First-principles data

With PBEsol+DMFT, we obtain for RhIr$_2$Mg$_6$ [No. 164] a highest long-lived on-site d-electron moment in the paramagnetic (PM) phase of 0.032 μB, a max. instantaneous d moment of 0.907 μB and a quasiparticle mass enhancement of 1.014.

With PBEsol+DMFT, we obtain for AlCr [No. 74] a highest long-lived on-site d-electron moment in the paramagnetic (PM) phase of 0.355 μB, a max. instantaneous d moment of 1.979 μB and a quasiparticle mass enhancement of 1.380.

Calculations on MgTiPd2 [Cmmm] with PBEsol+DMFT yield a highest long-lived on-site d-electron moment in the paramagnetic (PM) phase of 0.375 μB, a max. instantaneous d moment of 1.674 μB and a quasiparticle mass enhancement of 1.298.

Calculations on PtNi$_2$F$_8$ (001) [No. 12] (slab thickness = 8.3 Å) with PBEsol+DMFT (remark: not the ground state) yield a highest long-lived on-site d-electron moment in the paramagnetic (PM) phase of 1.935 μB and a max. instantaneous d moment of 1.953 μB.